Simulation summary

ωB97M-V/SMD//B3LYP-D4 predicts that the aqueous reaction in which the ClO⁻ anion oxidizes the germanium–silicon bond of the SiGe model cluster Ge(SiH3)3-SiH3 (microsolvated by 3 additional H2O, c(etchant) = 1 mol/L, oxidation in multiple steps) (remark: this method missed its lab check; the change with temperature is unreliable; only the oxidant's O transfer was searched, and its Cl transfer may be much faster; ωB97M-V's barriers for Ge and SiGe are far above those from measured etch rates) has an activation free energy at 80 °C (largest rise from the reactants or any earlier minimum) of 62.5 kJ mol⁻¹ and a log10 of the per-bond transition state theory rate in s⁻¹ at 80 °C in 1 M etchant of 3.6.
LAK ΔSCF on r²SCAN geometries gives an In atom (neighbours O at 2.07, 2.09, 2.09, 2.13 and 2.27 Å; nearest metal Zn at 3.03 Å; 2.8 Å from the defect) at interstitial H (charge +1; as a hydroxyl; nearest metals Zn at 2.4 Å, Zn at 2.5 Å, Zn at 2.7 Å, In at 2.8 Å and Zn at 3.0 Å) in amorphous In-Zn oxide (In:Zn = 1:3) (remark: not checked against measurements; a learned potential made the glass; without the cell's charged background, about 0.2 eV higher per unit of positive charge) a ΔE_B(In 3d) with respect to the pristine-film In average of 0.21 eV.
rev-vdW-DF2 gives an ordered monolayer of the phosphonic acid C11H25O4P (R-PO(OH)2 → RPO3H* + H*, R = 11-hydroxyundecyl, H* on a surface anion) on bare rutile TiO2(110) (3.49 molecules per nm², 2 per cell) (remark: this kind of calculation missed its lab check; sensitive to the slab's thickness; protons moved, so the layer isn't quite the equation's product) a film thickness from the topmost atom of the uncoated substrate to the topmost atom of the monolayer, ignoring hydrogen of 11.1 angstrom.
r²SCAN+rVV10 gives the etch step *ZnF + HF(g) → *ZnF-F + H (on 1 O), where F is shared with Zn (HF splitting its H-F bond; once the site has reacted with 1 HF) on bare wurtzite ZnO(10-10) (1.34 nm² cell) (remark: charges from the smooth valence density) an atoms-in-molecules charge on the reacting zinc atom in the transition structure of 1.36 e, an atoms-in-molecules charge on the reacting oxygen atom in the transition structure of -1.29 e, an atoms-in-molecules charge on the reacting fluorine atom in the transition structure of -0.77 e and an atoms-in-molecules charge on the reacting hydrogen atom in the transition structure of 0.68 e.
HISS predicts that N on Si's site with added H near the interface of HfO2 on Si(001) (8.2 Å into the Si from interface 2, the lower (001) face of Si against HfO2) (remark: one site in one model; one charge is only metastable; the passivant doesn't stay bonded at the defect; the same calculation in HSE06 missed its lab check) has a defect level (+1/0) above E_V of silicon of -0.10 eV.
r²SCAN+rVV10 predicts that m-phase Hf0.5Zr0.5O2 (P21/c) containing barium at 3.12% and tungsten at 3.12% of all cations (fully relaxed, single Hf15Zr15BaWO64 SQS) has an effective number of nearest neighbors of W of 6.3, a d_mean(W), bond length of 1.975 angstrom, an effective number of nearest neighbors of O of 3.3 and a d_mean(O), bond length of 2.129 angstrom.
PBEsol on r²SCAN geometries predicts that Cr diffusing interstitially in V2AlC (space group No. 194) has a μ(Cr) in the lowest-energy state of 0 μ_B.
rev-vdW-DF2 gives SiH3SiH2 adsorbed on Si/Ti-terminated Ti5Si3(0001) (remark: the program warned about an electronic state) a Bader charge on the adsorbate (net) of -0.76 e, a ΔΦ (after minus before adsorption) at one adsorbate per 1.44 nm² of -0.14 eV and a maximum harmonic vibrational wavenumber of the adsorbate of 2169 cm-1.
r2SCAN gives brittle cleavage along a (111) sheet of P solutes occupying Si lattice sites in CoSi2 (space group No. 225) (CaF2-type structure, P areal density 2.05 nm⁻² or 1 per 4 in-plane primitive cells, neutral supercell, cut between layers spaced 1.53 Å, Si outermost on both faces) (remark: not checked against measurements) a W_sep(with P) − W_sep(pure) per P atom for rigid cleavage of -0.95 eV, a σ_max of the rigid traction–separation curve of 29.4 GPa and a peak traction change Δσ_max/σ_max,0 relative to the pure crystal of -4.3 %.
one-shot HSE06 on r²SCAN+rVV10 orbitals and geometries gives a (10-10) slab in vacuum with 6 cation layers cleaved from bulk wurtzite AlN (space group P6_3mc) (3×2 cell, bare, 1 Lu_Al per 92 Å² cell, dopants in the outermost cation layer) (remark: not checked against measurements; the k-mesh can miss a band edge; 4f levels left out) an ionisation energy I for the face near the dopant sites of 5.56 eV, an ionisation energy of the far face of 6.28 eV, an electron affinity (EA) at the face closest to the dopants of 2.05 eV, an electron affinity χ on the far side of the film of 2.77 eV and a calculated band gap (counting any surface states) of 3.5 eV.
LAK ΔSCF on r²SCAN geometries gives an In atom (with a share of the trapped electrons; neighbours O at 2.19, 2.19, 2.37 and 2.38 Å; nearest metal Ga at 2.64 Å; 4.89 Å from the defect) at an O vacancy holding one H (charge -1; as H on metal; the missing O was bonded to 1 In, 1 Ga and 1 Zn; nearest metals Zn at 1.7 Å, In at 2.0 Å, Ga at 2.6 Å, Ga at 3.4 Å and Ga at 3.6 Å) in a-InGaZnO4 cooled at a rate of 3 × 10¹² K/s (remark: not checked against measurements; a learned potential made the glass; metals trap two of the electrons, and in HSE06 such forms are almost never as stable as charge +1; without the cell's charged background, about 0.2 eV higher per unit of positive charge) a ΔE_B(In 3d) with respect to the pristine-film In average of -0.24 eV.
ωB97M-V/SMD//B3LYP-D4 predicts that the splitting of the silicon–hydrogen bond of SiH(SiH3)2–H (a cluster mimicking silicon) by HF dissolved in water (1 explicit waters beyond the reactants, c(etchant) = 1 mol/L, direct, no adduct) (remark: this method missed its lab check) has an electronic energy of the pre-reaction complex with respect to the separated reactants of -12.3 kJ mol⁻¹, an electronic energy of the transition state relative to the separated reactants (Si-F forms, Si-H breaks and H transfer) of 105.8 kJ/mol and an electronic energy of the exit-channel complex relative to the separated-reactant asymptote of -60.1 kJ mol⁻¹.
RPBE on rescaled r²SCAN geometries predicts that an isolated [110] wire in vacuum, 0.86 nm in diameter, of Nb3Al (space group No. 223) (24 atoms per unit cell, composition Al6Nb18) (remark: not checked against measurements) has an excess energy with respect to bulk at 0 K of 1.049 eV per atom and an excess energy per unit nominal surface area at 0 K of 2.01 J m⁻².
r²SCAN with a full core hole predicts that an O atom (neighbours Ga at 1.85 Å (which has 4 O), Ga at 1.86 Å (4 O), Ga at 1.97 Å (5 O)) in amorphous oxide with a metal composition of In:Ga:Zn = 1:4:1 (defect-free quenched configuration #2, spectral broadening 1 eV, measured ZnO peak used as the energy calibration standard) (remark: such values missed their lab check; a learned potential made the glass) has an oxygen K-edge photoabsorption onset (defined by σ reaching 0.25 Mb) of 532.29 eV, a centre of gravity of the oxygen K-edge X-ray absorption spectrum over 528–548 eV of 539.00 eV, a location of the 1st of 3 maxima in the O K-edge absorption cross-section of 534.9 eV, an O K-edge NEXAFS peak energy (2nd peak out of 3) of 539.0 eV and an O K-edge absorption peak energy (3rd of 3 peaks) of 541.2 eV.
HSE06 gives a complex of C incorporated on the N sublattice and O incorporated on the N sublattice (C_N–O_N) in wurtzite AlN (charge +1, spin 1/2, about C1 symmetry, nucleus: C with 4 Al at 1.91 to 2.04 Å, part of the defect and with the most spin) an A_iso(¹³C) of 19.8 MHz, a dipolar part of the ¹³C hyperfine interaction, (A∥ − A_iso)/2 of 55.1 MHz, a Voronoi atomic spin population ρ of 0.611 electrons, a s-projected spin magnetization within the atom's PAW sphere of 0.014 electrons and a spin-up minus spin-down p occupation in the atom's PAW sphere of 0.311 electrons.
rev-vdW-DF2 predicts that Rh(acac)(cod) adsorbed on Rh(111) precovered with 15.9 Zn per nm² (1.57 nm² cell, acac: acetylacetonate, cod: 1,5-cyclooctadiene) has a Bader charge on the adsorbate (net) of -0.09 e, a change in work function due to adsorption of -0.51 eV and a maximum harmonic vibrational wavenumber of the adsorbate of 3093 cm-1.
r²SCAN+rVV10 predicts that the reaction AsH3(g) + Cl* → AsH2* + HCl(g) (exchange with a surface group; the molecule's H atom bonds to the surface group's Cl atom, and the rest of the molecule stays on the surface) at a surface Ga atom on otherwise clean GaAs(110) surface (H* on an As next to the site, 1.35 nm² cell) (remark: not checked against measurements) has an adsorption energy before reaction (negative if bound) of -0.88 eV, a reaction energy from separated reactants to separated products of 0.87 eV, a reaction energy to the adsorbed product state, referenced to the separated reactants, before desorption of 0.49 eV and a desorption energy of the gaseous product of 0.38 eV.
LAK on r²SCAN geometries predicts that an In atom (bonded to 5 O; to 6 O without the defect; 3.12 Å from the defect) at interstitial H (charge -1; as a hydroxyl; nearest metals In at 2.5 Å, In at 2.6 Å, In at 2.6 Å, Ga at 2.7 Å and Zn at 3.0 Å) in amorphous In-Ga-Zn oxide (In:Ga:Zn = 5:1:3) (remark: such values missed their lab check, which had only other elements; a learned potential made the glass; it may ionize in a larger cell; metals trap two of the electrons, and in HSE06 such forms are almost never as stable as charge +1; the sign means little, as η is near 1) has a ¹¹⁵In C_Q of -194 MHz.
PBEsol gives a single B adatom on monolayer WSe2 (remark: not checked against measurements; the adatom is metastable, as it's lower once it enters or rearranges the surface) an E_ads (vs. isolated atom, negative = bound) of -2.604 eV.
harmonic transition-state theory on RPBE//rev-vdW-DF2 predicts that SiHCl3(a) → SiCl3(a) + H(a) on Si-terminated TaSi2(10-12) predosed to a coverage of 6.5 I atoms/nm² (slab cell with a surface area of 1.53 nm²) (remark: the surface itself rearranges; an adsorbed state may be short-lived; the barrier may be too high, as the path starts above the reactants' lowest state; the layer rearranges into a higher form than its reference, and a lower one may exist; the search may have missed a lower arrangement of the layer; may be too fast, as any rise to the separated fragments isn't counted; the reactant is unbound in this method, so this means little) has a log10 of the forward rate coefficient in s⁻¹ at 200 °C of -33.1, a log10 of the forward rate coefficient in s⁻¹ at 300 °C of -25.3 and a log10 of the forward rate coefficient in s⁻¹ at 400 °C of -19.8.
r²SCAN-D4/SMD//B3LYP-D4 with no outer waters predicts that the aqueous conversion of [Co(C7H6N2)(OH)(H2O)3]⁺ (trigonal bipyramidal, quartet, ligand bound by 1 ring N, protonated at ring N) to [Co(C7H5N2)(H2O)5]⁺ (octahedral, quartet, ligand bound by 1 ring N) (balanced by liquid water; ligand, in any protonation state: benzimidazole) (remark: not checked against measurements) has a standard ΔG at 25 °C of 9.4 kJ mol⁻¹.
HSE06 on r²SCAN+rVV10 geometries gives ZrO2 in the antipolar orthorhombic phase, space group Pbca (No. 61) (polar-phase (011) in-plane lattice, ε_∥ = 0%, this phase in its lowest-energy epitaxial orientation) (remark: not checked against measurements) an energy relative to the polar orthorhombic Pca2_1 film of -6.5 meV per formula unit.
HSE06 ΔSCF gives a Si atom (bonded to 3 N at 1.73 to 1.77 Å and 1 Si at 2.64 Å; 1.3 Å from the defect's centre; 3.3 Å into the amorphous Si3N4 from the interface at the N face (000-1) of Al0.25Ga0.75N) at an N vacancy (charge -1; 4.0 Å into the amorphous Si3N4 from the interface at the N face (000-1) of Al0.25Ga0.75N) in a stack of slab of Al0.25Ga0.75N with Si3N4-covered polar faces (remark: atoms' shifts narrowly missed their lab check; one small model of the interface; a bond of the stack has broken; the frozen core made Si's shifts 12% too large in test molecules) a ΔBE(Si 2p) vs. the interior mean of defect-free amorphous Si3N4 of -1.61 eV.
HSE06 predicts that As incorporated on the O sublattice (As_O) in Zn2SnO4 (space group No. 91) (using the chemical potentials of the pure elements, for the 8d site bonded to 3 Zn and 1 Sn with bonds averaging 2.04 Å) (remark: a lower state may be missing; not checked against measurements) has a formation energy ΔE_f with the Fermi level at the center of the bandgap of 4.52 eV, an equilibrium charge state for a mid-gap Fermi level of 5 e, an E_form at the VBM (q = +5) of -3.76 eV, an E_form at the VBM (q = +1) of 3.76 eV, an E_form at the VBM (q = 0) of 6.08 eV and an E_form at the VBM (q = -1) of 8.99 eV.
RPBE//rev-vdW-DF2 predicts that HCHO adsorbate on NiAl(100), Al-terminated (remark: the same calculation in rev-vdW-DF2 missed its lab check) has an E_ad (negative = bound) of -2.04 eV and an E_f [CH4(g)/H2O(g)/H2(g) reference] of 0.32 eV.
r2SCAN gives Mn incorporated on the Cu sublattice (Mn_Cu) in CuAl2 (space group No. 140) (modelled in a 96-site supercell of the θ phase) a minimum Mn-Cu distance of 2.42 angstrom, a Mn off-site displacement of 0.00 angstrom, a number of nearest neighbors of the Mn atom of 10, a V_rel of 2.9 Å³, a lowest eigenvalue of the elastic dipole tensor of 1.9 eV and an intermediate principal value of the double-force tensor of 1.9 eV.
r²SCAN molecular dynamics predicts that the recoil ejection of Br from the surface of initially bare Cu(110), then modified (added Br: 1.4 per nm²) (kick along the outward normal to the Br atom, which has 2 Br-Cu bonds to the surface and is outermost, 0.72 nm² cell at 0 K, one trajectory after a recoil of 3.864 eV) has a bromine height increase Δh at 17.26 fs of 0.51 angstrom, a bromine height increase Δh at 37.84 fs of 1.04 angstrom, a bromine height increase Δh at 62.62 fs of 1.57 angstrom, a bromine height increase Δh at 87.49 fs of 2.02 angstrom and a bromine height increase Δh at 122.26 fs of 2.55 angstrom.
PBEsol on r²SCAN geometries gives one impact of a neutral 25 eV Ar atom on α-cristobalite SiO2(101) with 4.9 single silanols per nm², after adding 2.5 HCl per nm² (incident along the normal, aimed at a point 0.1 Å from the highest Si atom, on a line that passes 1.16 Å from H 0.5 Å above the top and 0.81 Å from O 0.1 Å below the top, slab at 0 K) (remark: not checked against measurements; a longer run might end differently; one trajectory, not a mean) a ΔE from the pre-impact slab and free projectile to the relaxed slab and everything that left it, at rest of 0.72 eV.
r²SCAN ΔSCF on r²SCAN+rVV10 geometries gives a Hf atom (bonded to 4 Cl, and to 2 O of the surface) of intact adsorbed HfCl4 on hydroxylated α-Al2O3(0001), with 5.1 terminal OH and 5.1 bridging OH per nm² (coverage 0.73 per nm²) (remark: its lab check passed, but had no case like this; its calibration, in a metal, may not carry over; a bond of the surface opens; less sure for a transition metal in a compound) a Hf 4f7/2 core ionization energy (relative to the vacuum level of the surface with no adsorbate, calibrated using one experimental peak) of 23.62 eV.
r²SCAN with HSE06 band edges predicts that Co on Sr's site in cubic SrTiO3 (space group Pm-3m) (remark: not converged with the cell's size; less sure for a partly filled d or f shell; the host's gap is unsure; this method missed its lab check) has a transition level ε(+3/+2) measured from the VBM of 0.31 eV and a transition level ε(+3/+2) measured down from the CBM of 3.02 eV.
HSE06 gives Co incorporated on the Hf sublattice (Co_Hf) in ordered Hf0.5Zr0.5O2 (space group No. 2) (ordered alloy) (remark: less sure for a partly filled d or f shell; the host's gap may be too narrow; this method missed its lab check) a transition level ε(+2/-1) measured from the VBM of 0.88 eV, a transition level ε(+2/-1) measured down from the CBM of 4.57 eV, a transition level ε(-1/-2) measured from the VBM of 2.07 eV and a transition level ε(-1/-2) measured down from the CBM of 3.37 eV.
r²SCAN+rVV10 gives a free-standing (101) slab of tetragonal (P42/nmc) Hf0.5Zr0.5O2 with 6 cation layers (hkl referred to a 3.6×3.6×5.2 Å cell, Hf/Zr alternating planes, clean surfaces, 1 Ba substituting Hf and 1 O vacancy per 45 Å², dopants in cation layer 2) (remark: not checked against measurements; the doped film is only metastable; the k-mesh can miss a band edge) an ionisation energy I for the face near the dopant sites of 6.49 eV, an ionisation energy of the far face of 7.16 eV, an electron affinity (EA) at the face closest to the dopants of 2.13 eV, an electron affinity χ on the far side of the film of 2.80 eV and a calculated band gap (counting any surface states) of 4.4 eV.